First-principles data

tetragonal AlSiGeTaO₈ in #119 (+1% biaxial strain parallel to (001), zero out-of-plane strain) was studied in HSE06@PBE, where its calculated smallest direct gap equals 5.813 eV.

Co11Pd3 in P3m1 (+2.4% biaxial strain in the (0001) plane) was studied in DFT-PBEsol, where its strain normal to the (0001) plane equals -1.545 %.

Within PET-OMat-S (machine-learned potential), TaNb2N3 in Amm2 is found to have a formation energy of -1.17 eV per atom.

BaCoFeAs2 in I-4m2 (+1% biaxial strain in the (001) plane) was studied in DFT-PBEsol, where its strain normal to the (001) plane equals -1.139 %.

Within DFT-PBE, InAlO3 in P63/mmc (at 4.5 GPa) is found to have a hole mass (harmonic mean over directions) of 1.472 m_e.

trigonal Hf₂SSe₃ in #164 (P3̄m1 ordering, 12% unlike pairs) was studied in PBE+D3(BJ), where its formation energy equals -1.43 eV per atom.

cubic Fe₃AlSi in #221 was studied in DFT-PBE (remark: doubtful: it includes the strain energy of another functional's geometry), where its formation energy equals 0.51 eV per atom.

Within DFT-PBEsol, orthorhombic Ru₃Cu in #25 is found to have a density of states within about 0.2 eV of the Fermi level of 1.146 states/eV per atom, a mean Fermi velocity of 2.964 10⁵ m/s, a shear modulus (Hill average) of 119.4 GPa, a Young's modulus (Hill average) of 315.8 GPa, a Poisson's ratio (Hill average) of 0.322 and a longitudinal speed of sound in a polycrystal of 6.226 km/s.

tetragonal LiInO₂ (lithium indium oxide) in #123 was studied in PBEsol+D3 (remark: doubtful), where its density of states within about 0.2 eV of the Fermi level equals 0.069 states/eV per atom.

Within DFT-PBEsol, MoWAl in I4mm (on the lattice of MoCrAl) is found to have a density of states within about 0.2 eV of the Fermi level of 0.859 states/eV per atom and a mean Fermi velocity of 3.178 10⁵ m/s.

Within PET-OMat-S (machine-learned potential), tetragonal CaZrPd₆B in #99 is found to have a formation energy of -0.66 eV per atom.

Within DFT-PBEsol, trigonal Pd₄Au₃Ag₂In₃ in #164 (at a pressure of 6 GPa) is found to have a density of states within about 0.4 eV of the Fermi level of 0.322 states/eV per atom.

hexagonal NbAl₂ in #191 was studied in DFT-PBEsol, where its bulk modulus equals 140 GPa.

Within optB88-vdW, tetragonal CuIn₃ in #139 is found to have a density of states within about 0.2 eV of the Fermi level of 0.426 states/eV per atom and a mean Fermi velocity of 12.62 10⁵ m/s.

trigonal Ga₂AlN₃ in #156 ((0001)-plane biaxial strain: +2%) was studied in DFT-r2SCAN, where its hole mass (harmonic mean over directions) equals 0.501 m_e.

cubic AlGa₃P₄ in #215 ((001)-plane biaxial strain: +1.2%) was studied in DFT-PBEsol, where its electron effective mass equals 0.31 electron masses.

Within DFT-HSE06, monoclinic InGaSnO₅ in #10 ((001)-plane biaxial strain: -4.5%) is found to have a calculated band gap of 3.14 eV.

Within DFT-PBE, tetragonal ZrSi₅N₈ in #82 is found to have a lowest optical phonon at the zone centre (negative if imaginary) of 75.99 cm⁻¹ and a mean electronic relative permittivity of 5.425.

tetragonal In₃P₂Sb in #119 was studied in WC, where its formation energy equals -0.11 eV per atom.

tetragonal LaLuAl₂O₆ in #121 was studied in SevenNet-0+D3(BJ) (machine-learned potential), where its lowest optical phonon at the zone centre (negative if imaginary) equals -134.1 cm⁻¹.

orthorhombic Ag₄GeSiSb₄ in #38 was studied in DFT (LDA), where its density of states within about 0.2 eV of the Fermi level equals 0.342 states/eV per atom.

hexagonal VNbC₂ in #187 (at a pressure of 5 GPa) was studied in DFT (LDA), where its magnetic moment equals 0.00 μB per atom.

Within DFT-PBEsol, InGaSb2 in P3m1 (-2% biaxial strain in the (10-10) plane) (remark: without LO-TO splitting) is found to have a highest zone-center phonon of 209 cm⁻¹.

orthorhombic HfNbTi₂O₈ in #35 (at a pressure of 10 GPa) was studied in optB88-vdW, where its calculated band gap equals 0.00 eV.